In the lab, CoSi2 (Fm-3m) shows a work function of 4.62 eV (polycrystal).
Q: What does PBEsol give for the (111) surface of fluorite-type CoSi2 (12.3 Å slab)?
A: The work function Φ is 5.06 eV.

Task: estimate the PBEsol result for the (11-20) surface of Hf2CoCuGe2 (#160) (8.2 Å slab).
Answer: average nearest-neighbor distance 2.445 angstrom, slab thickness d between the centres of the outermost atoms 6.239 angstrom and minimum interatomic distance 2.390 angstrom

Task: estimate the PBE result for a (101) film of AgAu (parent-cubic {111} orientation, with a thickness of about 10 Å).
Answer: density of states N(E) averaged over approximately EF ± 0.2 eV 0.312 states/eV per atom

Q: What does PET-MAD-S 1.6 (machine-learned potential) give for YTlBr4 (#65)?
A: The atomic volume is 39.8 A^3/atom.